Computed values

Q: What does vdW-DF3-opt1 give for the (100) CaGe₃ surface [I4/mmm, no. 139] (film thickness 7.6 Å) (remark: doubtful: it includes the strain energy of another functional's geometry)?
A: The γ_surf is 0.6 J m-2.

Task: estimate the AM05 result for Mg₉LaSc₂ [C2/m, no. 12].
Answer: DOS near EF (about ±0.4 eV) 0.919 states/eV per atom

Q: What does r2SCANh give for the P_Sb defect in Fr₂RbSb [P6₃/mmc, no. 194] (1/8 substitution)?
A: The calculated widest band gap in the vicinity of the Fermi level is 0.401 eV and the calculated highest occupied to lowest unoccupied eigenvalue gap is 0.401 eV.

Q: What does r2SCAN+SOC give for the (001) surface of BaAsF [Cmcm] (10.8 Å film) (remark: doubtful)?
A: The work function φ is 2.8 eV.

Task: estimate the PBEsol result for the neutral V_O defect (next to 2 Fe) in Sr₃Fe₂GaO₉ [P3̄m1, no. 164] (cell size N_atoms = 45).
Answer: DOS near EF (about ±0.4 eV) 0.270 states/eV per atom, degree of spin polarisation around EF -23.69 %, cell spin magnetic moment 19.94 μ_B and maximum local spin moment 2.827 μ_B

Q: What does PBEsol give for the (010) Cu₂InSeS₂ surface [Cc, no. 9] (film thickness 5.8 Å)?
A: The work function φ is 5.6 eV.

Q: What does r2SCAN give for the neutral Y_Ru defect in YRuSi [P4/nmm, no. 129] (cell size N_atoms = 24)?
A: The DOS near EF (about ±0.4 eV) is 0.625 states/eV per atom.

Q: What does HSE06+D3(BJ) give for the neutral V_Te defect (next to 3 W) in ordered W₀.₇₅Mo₀.₂₅S₁.₅Te₀.₅ [P3m1, no. 156] (36-site supercell, all Δμ = 0 relative to the elemental phases) (remark: doubtful: it includes the strain energy of another functional's geometry)?
A: The ΔEf is 2.3 eV.

Q: What does r2SCAN give for the neutral Hᵢ defect in ordered Mg₀.₅Cd₀.₅S₀.₇₅Se₀.₂₅ [Cmmm, no. 65] (cell size N_atoms = 32)?
A: The displacement d_max of the most displaced host atom is 0.320 angstrom.

Task: estimate the PBEsol result for Fe₅Al₄Si [P4/mmm, no. 123].
Answer: unit-cell parameter a 2.813 angstrom and lattice constant c 14.17 angstrom

Task: estimate the LDA result for an atomically thin sheet of cadmium bromide [R3̄m, no. 166] (2-layer stack).
Answer: energy of cleavage 0.2 J m-2

Q: What does LDA give for the (100) surface of CsAgCl2 [P4/nmm] (7.4 Å film)?
A: The γ_surf is 0.3 J m-2.